Ni4B2S6O25 in #147 by r2SCAN+U => main component Vzz of the EFG tensor at B -0.92 ×10²¹ V/m², boron electric field gradient (EFG) asymmetry parameter 0.00, size of the B NMR quadrupolar coupling CQ 0.902 MHz, frequency of the uppermost B NQR line 0.451 MHz, main component Vzz of the EFG tensor at S 2.27 ×10²¹ V/m², sulfur electric field gradient (EFG) asymmetry parameter 0.70